First-principles data

compound	space group	case	functional	theoretical VBM–CBM gap [eV]
O3-NaCoO2	R-3m	+2% biaxial strain in the (0001) plane	r²SCAN	1.62
Hf2InAl	I-4m2	-	HISS+SOC	0.00
La5C	R-3m	-	HISS	0.00
InAl2N3	I-4m2	at 10 GPa	ωB97X	8.45
Pt2Ag	I4/mmm	-	SCAN+rVV10	0.00
BiAlF6	R-3	at 16 GPa	PBEsol+D3	4.78
Lu2Zr2Se7	Fd-3m	-	TASK	1.03
YPd5Sn	P4/mmm	-	HSE06	0.00